First-principles data

regular Si-Si bond adjacent to the SiO$_{2}$-on-relaxed-Si$_{0.25}$Ge$_{0.75}$(001) interface, 0.7 Å into the Si0.25Ge0.75 from interface 2, total charge 0, reaction: Si-Si + NH3 → Si-NH2 + H-Si / HSE06 hybrid DFT (remark: one path at one site in one model; an end point may not be fully relaxed; more than one step, with one saddle converged; not checked against measurements) / apparent reaction barrier measured from the isolated neutral site and gaseous NH$_{3}$: 2.70 eV